Calculated properties

[GGA-PBEsol] Cs2Cu2Br3Cl3 in #42: volumetric mass density = 4.458 g cm⁻³, mean nearest-neighbor separation = 2.526 Å, cell parameter a = 10.09 Å, b = 10.62 Å, c-axis length = 10.27 Å, average Cu-site bond length (first coordination sphere) = 2.277 Å
[PBE+D3(BJ)] WSnS3Te in #156: volumetric mass density = 6.928 g cm⁻³, mean nearest-neighbor separation = 2.560 Å, cell parameter a = 3.453 Å, c-axis length = 12.22 Å, ⟨d_NN⟩ (Sn site, 6-fold coordination) = 2.577 Å
[GGA-PBEsol] Mg2SeS in #123: volumetric mass density = 3.519 g cm⁻³, mean nearest-neighbor separation = 2.659 Å, cell parameter a = 3.764 Å, c-axis length = 5.317 Å, ⟨d_NN⟩ (Mg site, 6-fold coordination) = 2.660 Å
[GGA-PBE] BaSr2Sn3O9 in P-3m1: volumetric mass density = 6.385 g cm⁻³, mean nearest-neighbor separation = 2.223 Å, cell parameter a = 5.842 Å, c-axis length = 7.150 Å, ⟨d_NN⟩ (Sn site, 6-fold coordination) = 2.065 Å
[GGA-PBEsol] Pb2ZrTiO6 in #160: volumetric mass density = 8.099 g cm⁻³, mean nearest-neighbor separation = 2.053 Å, cell parameter a = 5.706 Å, c-axis length = 14.17 Å, shortest distance between lead and a neighbouring atom = 2.450 Å
[rev-vdW-DF2] ScBN2 in #155: volumetric mass density = 3.042 g cm⁻³, mean nearest-neighbor separation = 1.611 Å, cell parameter a = 4.991 Å, c-axis length = 19.08 Å, ⟨d_NN⟩ (Sc site, 3-fold coordination) = 2.029 Å
[GGA-PBEsol] AgSbSe2 in #166: volumetric mass density = 7.073 g cm⁻³, mean nearest-neighbor separation = 2.813 Å, cell parameter a = 4.068 Å, c-axis length = 19.04 Å, ⟨d_NN⟩ (Sb site, 6-fold coordination) = 2.879 Å [observed: density = 6.6 g/cm³ (rhombohedral)]
[GGA-PBE] HfZrGe2 in #123: volumetric mass density = 8.485 g cm⁻³, mean nearest-neighbor separation = 2.728 Å, cell parameter a = 3.858 Å, c-axis length = 5.455 Å, ⟨d_NN⟩ (Ge site, 6-fold coordination) = 2.728 Å
[PBE+D3(BJ)] MgSiSb2 in #160: volumetric mass density = 4.043 g cm⁻³, mean nearest-neighbor separation = 2.612 Å, cell parameter a = 4.378 Å, c-axis length = 21.96 Å, ⟨d_NN⟩ (Mg site, 3-fold coordination) = 2.690 Å
[GGA-PBEsol] KCu4Se3 in #123: volumetric mass density = 5.851 g cm⁻³, mean nearest-neighbor separation = 2.538 Å, cell parameter a = 3.932 Å, c-axis length = 9.734 Å, average Se-site bond length (first coordination sphere) = 2.460 Å [observed: a = 4.019, c = 9.72 Å]
[GGA-PBE] Cu2NiAg in #216: volumetric mass density = 9.243 g cm⁻³, mean nearest-neighbor separation = 2.578 Å, cell parameter a = 5.953 Å, ⟨d_NN⟩ (Ag site, 8-fold coordination) = 2.578 Å
[DFT-LDA] Fe2PtPd9 in #123: volumetric mass density = 12.64 g cm⁻³, mean nearest-neighbor separation = 2.654 Å, cell parameter a = 3.814 Å, c-axis length = 11.43 Å, ⟨d_NN⟩ (Pd site, 12-fold coordination) = 2.696 Å
[r²SCAN] NbAu in #129 (remark: doubtful): volumetric mass density = 13.54 g cm⁻³
[r²SCAN] CuZnSTe in #160: volumetric mass density = 5.426 g cm⁻³, mean nearest-neighbor separation = 2.341 Å, cell parameter a = 3.857 Å, c-axis length = 20.56 Å, ⟨d_NN⟩ (Cu site, 4-fold coordination) = 2.458 Å
[GGA-PBEsol] Sn4SSe3 in #74: volumetric mass density = 6.056 g cm⁻³, mean nearest-neighbor separation = 2.912 Å, cell parameter a = 5.856 Å, b = 5.856 Å, c-axis length = 23.78 Å, ⟨d_NN⟩ (Sn site, 6-fold coordination) = 2.944 Å
[r²SCAN] Th2Al in #140: volumetric mass density = 9.626 g cm⁻³, mean nearest-neighbor separation = 3.106 Å, cell parameter a = 7.723 Å, c-axis length = 5.681 Å, ⟨d_NN⟩ (Al site, 10-fold coordination) = 3.159 Å [observed: density = 9.67 g/cm³, a = 7.614, c = 5.857 Å (CuAl2 type)]